With r2SCAN+U shifted to the HSE06 gap, we obtain for KCrSnO₄ (Pm, monoclinic) a refractive index at 589 nm normal to the ab plane of 1.74, a real part of the refractive index for E ∥ a at 589 nm of 1.90 and a n (E ∥ b, λ = 589 nm) of 1.90.
Calculations on C12H7BrCl2O3S (P-1) with r2SCAN+rVV10 shifted to the HSE06 gap yield an index of refraction at 48° to the a-axis for a wavelength of 589 nm of 1.67, an index of refraction at 42° to the a-axis for a wavelength of 589 nm of 1.92 and a refractive index (589 nm, 23° from c) of 1.97.